Simulation summary

alpha-cristobalite SiO2 (101) surface carrying 4.9 × 10¹⁴ single silanols/cm², band of the antisymmetric Hf-N stretch of N bonded to two C and Hf (mixed with the rock of CH3 bonded to N; symmetric N-C stretch of CH3 bonded to N; one mode per cell) at the reacting site after the step La-O-H* + Hf(NMe2)4 → La-O-Hf(NMe2)3* + HNMe2 (earlier: LaCp3 binds at O-H and loses Cp as CpH, then H2O replaces the grafted group's Cp with OH, releasing CpH (twice)), 1.6 nm² supercell by DFT-PBEsol (remark: not checked against measurements; another conformer than in r2SCAN+rVV10; other bonds also changed, which the equation doesn't show; the product may have lower forms) → IR band intensity per simulation cell (electric field along the surface normal) 4.8 km/mol